Calculated properties

compound & system & theory & mean Al–O_ligand bond distance [angstrom] & mean Al–OH bond distance [angstrom] & ⟨r(Al–OH2)⟩ [angstrom] & hydrogen-bond number N_HB (donor: solute, acceptor: outer waters) & hydrogen-bond number N_HB (donor: outer waters, acceptor: solute) \\
\hline
aqueous [Al(HCO3)(OH)(H2O)4]⁺ & octahedral, singlet, ligand bound by 1 O, protonated at O; ligand, in any protonation state: carbonate & B3LYP-D4/C-PCM with 12 explicit outer waters & 1.886 & 1.821 & 1.944 & 9 & 4 \\